1. SiOCH model surface of methylated a-SiO2 (2.8 Si-CH3/nm², 1.4 OH/nm²), reaction O-H* + Ru(cymene)(chd) → O-Ru(cymene)(chd·H)* (Ru(cymene)(chd) = (1,3-cyclohexadiene)(p-cymene)ruthenium), cell footprint 1.45 nm², gas pressure set to 10 Pa: transition-state theory on HSE06-D3(BJ)//r²SCAN+rVV10 (remark: r2SCAN+rVV10 missed its lab check on sticking probabilities; a lower path may exist; one patch of a glass that a learned potential made; the slab may have a lower form) Ea(from adsorbed state, 250 °C) in the Arrhenius rate law 1.02 eV, log10(k/s⁻¹) from the adsorbed state at 250 °C 2.2, log10(k_rev/s⁻¹) at 250 °C 7.3, base-10 logarithm of the per-site forward rate in s⁻¹ at 250 °C, assuming no reverse reaction -4.1